Calculated properties

At the PBEsol+DMFT level, the (100) surface of Co2Ni3Cu2 (space group I4mm, tetragonal) (6.1-Å-thick slab) shows a long-time d-shell moment in the paramagnet (maximum over sites) of 1.570 μ_B, a largest unscreened (instantaneous) d-shell local moment of 1.847 μ_B and an effective mass enhancement of 3.369.

At the PBEsol+DMFT level, Mn2Fe2Ni3 (space group R3m, rhombohedral) shows a long-time d-shell moment in the paramagnet (maximum over sites) of 3.298 μ_B and a largest unscreened (instantaneous) d-shell local moment of 3.512 μ_B.

According to PBEsol+DMFT, the (10-10) surface of FeAl6Si2 (space group P-62m, hexagonal) (17.3-Å-thick slab) has a long-time d-shell moment in the paramagnet (maximum over sites) of 0.236 μ_B, a largest unscreened (instantaneous) d-shell local moment of 1.611 μ_B and an effective mass enhancement of 1.145.

According to PBEsol+DMFT, Ni substituting for Co (16-fold site) in HfCo5 (space group F-43m) (1 in 20) has a long-time d-shell moment in the paramagnet (maximum over sites) of 1.417 μ_B and a largest unscreened (instantaneous) d-shell local moment of 1.789 μ_B.

According to PBEsol+DMFT, PbPdO2 (space group Imma) has a long-time d-shell moment in the paramagnet (maximum over sites) of 0.000 μ_B and a largest unscreened (instantaneous) d-shell local moment of 0.873 μ_B.

According to PBEsol+DMFT, the (001) surface of Ni5SnAs2 (space group Immm) (11.1 Å film) has a long-time d-shell moment in the paramagnet (maximum over sites) of 0.072 μ_B, a largest unscreened (instantaneous) d-shell local moment of 0.995 μ_B and an effective mass enhancement of 1.359.

According to PBEsol+DMFT, Ti3V3C5N (space group P4/mmm, tetragonal) has a long-time d-shell moment in the paramagnet (maximum over sites) of 0.424 μ_B and a largest unscreened (instantaneous) d-shell local moment of 1.785 μ_B.

At the PBEsol+DMFT level, antiperovskite Mn4N (space group Pm-3m) shows a long-time d-shell moment in the paramagnet (maximum over sites) of 3.868 μ_B and a largest unscreened (instantaneous) d-shell local moment of 3.957 μ_B.

At the PBEsol+DMFT level, the (110) surface of Ti4CoAg (space group P4/mmm) (8.3 Å film) shows a long-time d-shell moment in the paramagnet (maximum over sites) of 0.907 μ_B, a largest unscreened (instantaneous) d-shell local moment of 1.862 μ_B and an effective mass enhancement of 1.687.

According to PBEsol+DMFT, ZrMn6AlSn5 (space group P-6m2, hexagonal) has a long-time d-shell moment in the paramagnet (maximum over sites) of 2.222 μ_B and a largest unscreened (instantaneous) d-shell local moment of 2.796 μ_B.

According to PBEsol+DMFT, niobium replacing indium (Nb_In) in β-InSe (sublattice concentration 1/16) has a long-time d-shell moment in the paramagnet (maximum over sites) of 1.765 μ_B and a largest unscreened (instantaneous) d-shell local moment of 2.238 μ_B.

According to PBEsol+DMFT, Ti3GaCN (space group P-3m1, trigonal) has a long-time d-shell moment in the paramagnet (maximum over sites) of 0.135 μ_B and a largest unscreened (instantaneous) d-shell local moment of 1.539 μ_B.

At the PBEsol+DMFT level, MgSc3Ru2 (space group P4/mmm) shows a long-time d-shell moment in the paramagnet (maximum over sites) of 0.066 μ_B, a largest unscreened (instantaneous) d-shell local moment of 1.432 μ_B and an effective mass enhancement of 1.031.

At the PBEsol+DMFT level, vanadium replacing magnesium in MgO (sublattice concentration 1/27) shows a long-time d-shell moment in the paramagnet (maximum over sites) of 2.920 μ_B and a largest unscreened (instantaneous) d-shell local moment of 2.991 μ_B.

At the PBEsol+DMFT level, the (10-11) surface of CoCu (space group R-3m) (6.4 Å film) shows a long-time d-shell moment in the paramagnet (maximum over sites) of 1.012 μ_B, a largest unscreened (instantaneous) d-shell local moment of 1.675 μ_B and an effective mass enhancement of 2.568.

According to PBEsol+DMFT, Tl4Cr2F2I5Cl (space group C2/m, monoclinic) has a long-time d-shell moment in the paramagnet (maximum over sites) of 3.941 μ_B and a largest unscreened (instantaneous) d-shell local moment of 3.977 μ_B.

At the PBEsol+DMFT level, ordered Ba0.5Sr0.5LaTi2O6 (space group I4/mmm, tetragonal) shows a long-time d-shell moment in the paramagnet (maximum over sites) of 0.176 μ_B, a largest unscreened (instantaneous) d-shell local moment of 1.262 μ_B and an effective mass enhancement of 1.373.

According to PBEsol+DMFT, manganese replacing iron (Mn_Fe) in Sr2FeNiO6 (space group Fm-3m, cubic) (sublattice concentration 1/4) has a long-time d-shell moment in the paramagnet (maximum over sites) of 3.196 μ_B and a largest unscreened (instantaneous) d-shell local moment of 3.420 μ_B.

According to PBEsol+DMFT, H2MnAsO5 (space group C2/c, monoclinic) (remark: not the ground state) has a long-time d-shell moment in the paramagnet (maximum over sites) of 3.913 μ_B and a largest unscreened (instantaneous) d-shell local moment of 3.988 μ_B.

According to PBEsol+DMFT, Pd substituting for Ag (7-fold site) in FeAg3F7 (space group Cm) (1 in 9) has a long-time d-shell moment in the paramagnet (maximum over sites) of 4.822 μ_B and a largest unscreened (instantaneous) d-shell local moment of 4.839 μ_B.

According to PBEsol+DMFT, Mo3VS5Se3 (space group P3m1) has a long-time d-shell moment in the paramagnet (maximum over sites) of 0.514 μ_B and a largest unscreened (instantaneous) d-shell local moment of 1.845 μ_B.

At the PBEsol+DMFT level, a (0001)-oriented slab of Ti6Bi2N (around 14 Å in thickness, indices relative to the ordered structure's axes, outermost Bi exchanged for Sc) shows a long-time d-shell moment in the paramagnet (maximum over sites) of 0.477 μ_B, a largest unscreened (instantaneous) d-shell local moment of 1.711 μ_B and an effective mass enhancement of 1.366.

At the PBEsol+DMFT level, the (11-20) surface of Ti2V2C3N (space group R-3m, rhombohedral) (5.9-Å-thick slab) shows a long-time d-shell moment in the paramagnet (maximum over sites) of 0.188 μ_B, a largest unscreened (instantaneous) d-shell local moment of 1.753 μ_B and an effective mass enhancement of 1.203.

According to PBEsol+DMFT, TaMoN2 (space group P-3m1, trigonal) has a long-time d-shell moment in the paramagnet (maximum over sites) of 0.111 μ_B, a largest unscreened (instantaneous) d-shell local moment of 1.665 μ_B and an effective mass enhancement of 1.065.

At the PBEsol+DMFT level, titanium replacing calcium (Ti_Ca) in sodalite-type Ca4Al6O13 (sublattice concentration 1/8) shows a long-time d-shell moment in the paramagnet (maximum over sites) of 1.967 μ_B and a largest unscreened (instantaneous) d-shell local moment of 2.060 μ_B.

At the PBEsol+DMFT level, the (110) surface of K2NaCrH6 (space group Fm-3m, cubic) (8.5-Å-thick slab) shows a long-time d-shell moment in the paramagnet (maximum over sites) of 3.326 μ_B and a largest unscreened (instantaneous) d-shell local moment of 3.501 μ_B.

According to PBEsol+DMFT, a (100)-oriented slab of WRh2Cu (approximately 8 Å in thickness, {110}-oriented in the parent tetragonal frame, silver in place of the outermost copper) has a long-time d-shell moment in the paramagnet (maximum over sites) of 0.073 μ_B, a largest unscreened (instantaneous) d-shell local moment of 1.246 μ_B and an effective mass enhancement of 1.059.

At the PBEsol+DMFT level, FeCoNi2 (space group P-3m1, trigonal) shows a long-time d-shell moment in the paramagnet (maximum over sites) of 1.951 μ_B and a largest unscreened (instantaneous) d-shell local moment of 2.453 μ_B.

At the PBEsol+DMFT level, the (100) surface of β-RbCrCl3 (18.0-Å-thick slab) (remark: not the ground state) shows a long-time d-shell moment in the paramagnet (maximum over sites) of 3.945 μ_B and a largest unscreened (instantaneous) d-shell local moment of 3.997 μ_B.

According to PBEsol+DMFT, TaNb2Si6 (space group C222) has a long-time d-shell moment in the paramagnet (maximum over sites) of 0.058 μ_B, a largest unscreened (instantaneous) d-shell local moment of 1.710 μ_B and an effective mass enhancement of 1.043.

At the PBEsol+DMFT level, V3GaC (space group Cmcm, orthorhombic) shows a long-time d-shell moment in the paramagnet (maximum over sites) of 0.187 μ_B, a largest unscreened (instantaneous) d-shell local moment of 1.846 μ_B and an effective mass enhancement of 1.311.

According to PBEsol+DMFT, copper replacing cobalt (Cu_Co) in IrCoZn (space group I4mm, tetragonal) (sublattice concentration 1/9) has a long-time d-shell moment in the paramagnet (maximum over sites) of 0.490 μ_B and a largest unscreened (instantaneous) d-shell local moment of 1.493 μ_B.